DFT results

When Dy$_2$Au$_2$Sn [P4$_2$/mnm, no. 136] is calculated with DFT-r2SCAN, the density of states at the Fermi level with spin-orbit coupling is 0.33 per eV per atom.
When Ti$_2$NiPt$_2$CuAl$_2$ [P$\bar{4}$m2, no. 115] is calculated with DFT-r2SCAN, the distance between the nearest titanium and nickel atoms is 2.62 Å, the distance between the nearest titanium and platinum atoms is 2.62 Å, the distance between the nearest nickel and aluminum atoms is 2.63 Å, the distance between the nearest platinum and aluminum atoms is 2.63 Å and the distance between the nearest copper and aluminum atoms is 2.64 Å.
When Pd$_6$Cu$_5$Zn [Cmmm, no. 65] is calculated with DFT-r2SCAN, the electron occupation of the 4d subshell per palladium atom is 9.5, the centroid of the occupied Pd 4d PDOS (E$_F$ = 0) is -2.57 eV, the electron occupation of the 3d subshell per copper atom is 9.8, the centroid of the occupied Cu 3d PDOS (E$_F$ = 0) is -2.02 eV, the electron occupation of the 3d subshell per zinc atom is 10 and the centroid of the occupied Zn 3d PDOS (E$_F$ = 0) is -6.96 eV.
We ran DFT-r2SCAN on Sr$_3$InN$_3$ [P6$_3$/m, no. 176] and found that its volume per atom is 20.4 A^3/atom.
We ran DFT-r2SCAN on Ag4Au3Zn [Immm] and found that its density of states at the Fermi energy is 0.27 per eV per atom.
When Ba$_4$Cr$_2$TaS$_9$ [P321, no. 150] is calculated with DFT-r2SCAN, the mean Bader effective charge Q$_B$ of Ba is 1.50 e, the mean Bader effective charge Q$_B$ of Cr is 1.38 e, the mean Bader effective charge Q$_B$ of Ta is 1.98 e and the mean Bader effective charge Q$_B$ of S is -1.19 e.
We ran r2SCAN+rVV10 on C6H11AlCl2O [P-1, #2] and found that its mean Bader effective charge Q$_B$ of Al is 2.51 e, its mean Bader effective charge Q$_B$ of H is 0.01 e, its mean Bader effective charge Q$_B$ of C is 0.08 e, its mean Bader effective charge Q$_B$ of O is -1.48 e and its mean Bader effective charge Q$_B$ of Cl is -0.82 e.
When Y$_4$Rh$_3$Ir [P4/mmm, no. 123] is calculated with DFT-r2SCAN, the ω$_p$ is 3.98 eV, the v$_F$,rms is 5.50 ×10⁵ m/s, the interconnect figure of merit ρλ is 18.9 ×10⁻¹⁶ Ω m², the plasma frequency along the direction where it is lowest is 3.97 eV, the maximum plasma frequency is 4.00 eV and the resistivity scaling figure of merit ρλ for the best axis is 18.7 ×10⁻¹⁶ Ω m².
When KAc5S8 [I-4] is calculated with r2SCAN+rVV10, the mean Bader effective charge Q$_B$ of K is 0.79 e, the mean Bader effective charge Q$_B$ of Ac is 2.05 e and the mean Bader effective charge Q$_B$ of S is -1.38 e.
When BaAu$_4$Ga$_2$Al [R$\bar{3}$m, no. 166] is calculated with DFT-r2SCAN, the volume per atom is 21.2 A^3/atom.
We ran DFT-r2SCAN on InTaO4 [Pnc2] and found that its m$_e$* is 1.30 m0.
We ran r2SCAN+U+rVV10 on BaMnBr$_6$ [C2/c, no. 15] and found that its electron density-of-states effective mass is 0.94 m0, its N$_c$ at room temperature is 2.3e+19 cm^-3, its ΔE to next CB (same spin) is 0.08 eV, its energy offset to the CBM of the other spin channel is 2.46 eV, its m$_h$* is 2.3 m0 and its hole DOS mass m$_{dh}$ is 3.1 m0.